SOGGA gives MgSnS2 in P4/nmm a R(589 nm) of 33.96 %, an index of refraction n for 589 nm light of 3.447, an index of refraction n for 193 nm light of 1.871 and an absorption index k at 193 nm of 2.183.

HSE06+BSE predicts that tetragonal LiBSe2 in I-42d, No. 122 has a R(589 nm) of 20.36 % and an index of refraction n for 589 nm light of 2.644.

DFT (PBEsol) gives SrCaSe4 in P4/nbm (on the lattice of SrCaTe4) a R(589 nm) of 23.59 %, an index of refraction n for 589 nm light of 2.829, an absorption index k at 589 nm of 0.386, an index of refraction n for 193 nm light of 1.209 and an absorption index k at 193 nm of 1.710.

DFT (PBEsol) predicts that ZrIr3B in Pm-3m (on the lattice of SmIr3B) has a R(589 nm) of 45.46 %, an index of refraction n for 589 nm light of 4.874, an absorption index k at 589 nm of 1.116, an index of refraction n for 193 nm light of 1.848 and an absorption index k at 193 nm of 1.833.

When unstrained FeWO4 (ferberite, P2/c) is measured, the refractive index is 2.4 (at 671 nm). r2SCAN meta-GGA predicts that wolframite-type FeWO4 (+0.75% (001) biaxial strain) has a R(589 nm) of 14.71 %, an index of refraction n for 589 nm light of 2.230, an absorption index k at 589 nm of 0.161, an index of refraction n for 193 nm light of 1.775 and an absorption index k at 193 nm of 1.155.

DFT-LDA gives NaGaTe2 in R-3m (on the lattice of NaScTe2) a R(589 nm) of 40.05 %, an index of refraction n for 589 nm light of 3.759, an absorption index k at 589 nm of 1.559, an index of refraction n for 193 nm light of 0.962 and an absorption index k at 193 nm of 1.950.

mBEEF gives orthorhombic TiSe5 in Cmcm, No. 63 (-1.2% (010) biaxial strain) a R(589 nm) of 48.67 %, an index of refraction n for 589 nm light of 2.436, an index of refraction n for 193 nm light of 0.998 and an absorption index k at 193 nm of 1.572.

rev-vdW-DF2 predicts that trigonal In6TeSe2S3 in P3m1, No. 156 has a R(589 nm) of 32.63 %, an index of refraction n for 589 nm light of 3.628, an absorption index k at 589 nm of 0.350, an index of refraction n for 193 nm light of 1.453 and an absorption index k at 193 nm of 2.063.

r2SCAN meta-GGA predicts that trigonal Ru2AgCu5 in P3m1, No. 156 (-3% [0001] uniaxial strain) has a R(589 nm) of 66.32 %, an index of refraction n for 589 nm light of 2.454, an absorption index k at 589 nm of 4.149, an index of refraction n for 193 nm light of 1.131 and an absorption index k at 193 nm of 1.848.

r2SCAN meta-GGA predicts that tetragonal Ti2Zr2O in P4/mmm, No. 123 (-1.6% (110) biaxial strain) has a R(589 nm) of 58.47 %, an index of refraction n for 589 nm light of 3.346, an absorption index k at 589 nm of 3.652, an index of refraction n for 193 nm light of 1.048 and an absorption index k at 193 nm of 1.863.

r2SCAN meta-GGA gives Fe2Ni3Ge in P-3m1 (remark: doubtful: the cells may differ in a second way, such as a distortion that only some of them made, so their differences needn't come from the stated change) a R(589 nm) of 57.50 %, an index of refraction n for 589 nm light of 2.884, an absorption index k at 589 nm of 3.472, an index of refraction n for 193 nm light of 1.747 and an absorption index k at 193 nm of 2.000.

DFT (PBEsol) gives In5BAs6 in Pm (-1% biaxial strain in the (001) plane) a R(589 nm) of 39.38 %, an index of refraction n for 589 nm light of 3.914, an absorption index k at 589 nm of 1.295, an index of refraction n for 193 nm light of 1.049 and an absorption index k at 193 nm of 2.409.

HSE06+BSE predicts that Ruddlesden-Popper Ba2SnO4 (P = 3 GPa) has a R(589 nm) of 12.21 % and an index of refraction n for 589 nm light of 2.074.

r2SCAN+rVV10 gives trigonal Cd2SnSSe2 in P-3m1, No. 164 a R(589 nm) of 50.99 %, an index of refraction n for 589 nm light of 2.961, an absorption index k at 589 nm of 2.912, an index of refraction n for 193 nm light of 0.977 and an absorption index k at 193 nm of 1.784.

r2SCAN meta-GGA gives tetragonal MgMnCu4Al2 in P4/mmm, No. 123 (remark: not the ground state) a R(589 nm) of 64.15 %, an index of refraction n for 589 nm light of 2.231, an absorption index k at 589 nm of 3.802, an index of refraction n for 193 nm light of 1.021 and an absorption index k at 193 nm of 2.030.

r2SCAN meta-GGA predicts that monoclinic In3Ga5As7Sb in Pm, No. 6 (at the lattice parameters of In3Ga5P7Sb) has a R(589 nm) of 35.77 %, an index of refraction n for 589 nm light of 3.924, an index of refraction n for 193 nm light of 1.310 and an absorption index k at 193 nm of 2.708.

r2SCAN meta-GGA predicts that B11 TiAu in P4/nmm, No. 129 (+1.5% (110) biaxial strain) has a R(589 nm) of 58.17 %, an index of refraction n for 589 nm light of 3.303, an absorption index k at 589 nm of 3.615, an index of refraction n for 193 nm light of 1.367 and an absorption index k at 193 nm of 2.250.

TM predicts that SrCoCuGa2 in P4/mmm has a R(589 nm) of 51.88 %, an index of refraction n for 589 nm light of 4.335, an absorption index k at 589 nm of 2.752, an index of refraction n for 193 nm light of 1.192 and an absorption index k at 193 nm of 1.942.

DFT (PBEsol) predicts that hexagonal CaMgGe in P-62m, No. 189 (+2.4% strain along [0001], no Poisson relaxation) has a R(589 nm) of 60.98 %, an index of refraction n for 589 nm light of 4.202, an absorption index k at 589 nm of 4.002, an index of refraction n for 193 nm light of 0.760 and an absorption index k at 193 nm of 1.768.

DFT (PBEsol) predicts that rhombohedral Zr2AuIn3 in R-3m, No. 166 has a R(589 nm) of 48.62 %, an absorption index k at 589 nm of 2.649, an index of refraction n for 193 nm light of 1.104 and an absorption index k at 193 nm of 2.377.

MGGAC predicts that rhombohedral TaS2 in R-3m, No. 166 has a R(589 nm) of 35.72 %, an index of refraction n for 589 nm light of 2.082, an absorption index k at 589 nm of 1.859, an index of refraction n for 193 nm light of 2.739 and an absorption index k at 193 nm of 1.689.

DFT (PBEsol) gives monoclinic Ru6Al4SiGe in C2/m, No. 12 (-0.5% [100] uniaxial strain) a R(589 nm) of 31.62 %, an index of refraction n for 589 nm light of 2.737, an absorption index k at 589 nm of 1.430, an index of refraction n for 193 nm light of 2.853 and an absorption index k at 193 nm of 1.531.

DFT (PBEsol) predicts that cubic CaVO3 (remark: doubtful) has a R(589 nm) of 6.125 %, an index of refraction n for 589 nm light of 1.649, an absorption index k at 589 nm of 0.095, an index of refraction n for 193 nm light of 2.194 and an absorption index k at 193 nm of 0.955.

r2SCAN meta-GGA predicts that hexagonal CrV3C2N2 in P-6m2, No. 187 has a R(589 nm) of 52.59 %, an index of refraction n for 589 nm light of 3.672, an absorption index k at 589 nm of 3.025, an index of refraction n for 193 nm light of 2.338 and an absorption index k at 193 nm of 2.294.